Simulation summary

Task: estimate the PBEsol+D3(BJ) result for Ga5N2Sb2As in C2 (remark: doubtful: it includes the strain energy of another functional's geometry).
Answer: mixing enthalpy with respect to C2 Ga5N2As3 and C2 Ga5N2Sb3 14.46 meV per atom